Computed values

Within r2SCAN+U, K2FePu3O12 (space group C2/m) is found to have an atomic volume of 15.7 A^3/atom.
Within r²SCAN, Nb5Fe (space group Cmmm) is found to have an atomic volume of 16.9 A^3/atom.
Within r2SCAN+U, Ni6OF11 (space group Amm2) is found to have an atomic volume of 11.1 A^3/atom.
Within r²SCAN, CuHg2Pt2O6 (space group C2/m) is found to have an atomic volume of 15.7 A^3/atom.